ωB97M-V//ωB97X-D3(BJ) predicts that the Sn(NH2)3 + H⁺ + 2e⁻ channel in the electron ionization of gas-phase SnH(NH2)3 (remark: not checked against measurements) has a thermochemical threshold energy at 0 K of 16.44 eV.

PBE0-D3(BJ)//ωB97X-D3(BJ) gives the gas-phase dissociative electron attachment e⁻ + SiCl2(NMe3) → SiCl2⁻ + NMe3 (remark: not checked against measurements) a thermochemical threshold energy at 0 K of -0.09 eV.

B2GP-PLYP-D3(BJ)//ωB97X-D3(BJ) predicts that the gas-phase ion-pair formation e⁻ + SnOCl2 → SnOCl⁺ (rearranged) + Cl⁻ + e⁻ (remark: not checked against measurements) has a thermochemical threshold energy at 0 K of 8.03 eV.

ωB97M-V//ωB97X-D3(BJ) gives dissociative electron capture by CuF to give Cu + F⁻ in the gas phase (remark: not checked against measurements) a thermochemical threshold energy at 0 K of 0.88 eV.

B2GP-PLYP-D3(BJ)//ωB97X-D3(BJ) predicts that the gas-phase dissociative electron attachment e⁻ + RuMeCl3 → RuCl3 + CH3⁻ (remark: not checked against measurements; a ground state's spin is unsure) has a thermochemical threshold energy at 0 K of 2.24 eV.

ωB97M-V//ωB97X-D3(BJ) predicts that the gas-phase dissociative ionization e⁻ + TiF2(NH3) → TiF2 + NH3⁺ + 2 e⁻ (remark: not checked against measurements) has a thermochemical threshold energy at 0 K of 11.32 eV.

r2SCAN-D4//ωB97X-D3(BJ) predicts that the GaI3-loss channel in gas-phase electron ionization of (GaI3)2 yielding GaI3⁺ and 2 electrons (remark: not checked against measurements) has a thermochemical threshold energy at 0 K of 9.89 eV.

PBE0-D3(BJ)//ωB97X-D3(BJ) gives the gas-phase dissociative electron attachment e⁻ + SiF(OMe) → SiF + OCH3⁻ (remark: not checked against measurements) a thermochemical threshold energy at 0 K of 3.36 eV.